DFT results

RPBE on r2SCAN geometries run on Ni2Si in Pnma, dissolved Fe, rich limits set by the pure elements or spontaneous vacancies, ignoring other compounds (remark: not checked against measurements) finished: activation energy for interstitial diffusion at equilibrium under Ni-rich conditions, referenced to the most stable site = 3.77 eV, activation energy for interstitial diffusion at equilibrium under Si-rich conditions, referenced to the most stable site = 4.11 eV
optB86b-vdW on r2SCAN geometries run on ZrSi2 in Cmcm, dissolved Fe, rich limits set by the pure elements or spontaneous vacancies, ignoring other compounds (remark: not checked against measurements) finished: activation energy for interstitial diffusion at equilibrium under Zr-rich conditions, referenced to the most stable site = 3.92 eV, activation energy for interstitial diffusion at equilibrium under Si-rich conditions, referenced to the most stable site = 3.92 eV
r2SCAN run on tantalum carbide (Ta2C) in P-3m1, solute Nb atoms, chemical-potential range limited by precipitation of the pure elements or by vacancies forming spontaneously, without other compounds as competing phases (remark: not checked against measurements; a lower, disordered structure isn't counted; this route is in doubt) finished: activation energy for interstitial diffusion at equilibrium under Ta-rich conditions, referenced to the most stable site = 11.00 eV, activation energy for interstitial diffusion at equilibrium under C-rich conditions, referenced to the most stable site = 12.10 eV
RPBE on r2SCAN geometries run on MoP in P-6m2, dissolved Ni, rich limits set by the pure elements or spontaneous vacancies, ignoring other compounds (remark: not checked against measurements) finished: activation energy for interstitial diffusion at equilibrium under Mo-rich conditions, referenced to the most stable site = 2.94 eV, activation energy for interstitial diffusion at equilibrium under P-rich conditions, referenced to the most stable site = 3.82 eV